DFT results

r2SCAN meta-GGA predicts that LaCdTl (P6_3/mmc) has a calculated electronic band gap of 0.00 eV.
HSE06 hybrid DFT gives Hf3Ni2Ge3 (Cmcm) a calculated electronic band gap of 0.00 eV.
HSE06 hybrid DFT predicts that tunisite (NaCa2Al4(CO3)4(OH)8Cl) has a calculated electronic band gap of 7.22 eV.
HSE06 hybrid DFT gives Ba3Fe2O6 (I4/mmm) a calculated electronic band gap of 3.01 eV.